Simulation summary

Compound & Functional & Nearest-neighbour distance to Ni at the saddle point for the most facile hop [angstrom] & Saddle-point height over the outermost atom of the clean surface, lowest-energy hopping path [angstrom] & Bader charge at the transition state of the lowest-barrier hop [e] & Adatom spin moment magnitude (Hirshfeld) at the lowest-barrier hopping saddle point [Bohr magnetons] \\
\hline
isolated Ni adatom on Ni(111) biaxially stretched by 3% & RPBE & 2.27 & 1.74 & 0.04 & 0.91 \\